formula & symmetry & system & theory & theoretical lowest direct band-gap energy E_dir [eV] \\
\hline
K₂SeBr₆ & Fm-3m & uniaxial [111] strain of +2% & HSE06@PBE & 2.748 \\
W₂Se₃Te & P3m1 & +0.5% isotropic strain within the (0001) plane & PBE0@PBE & 2.318 \\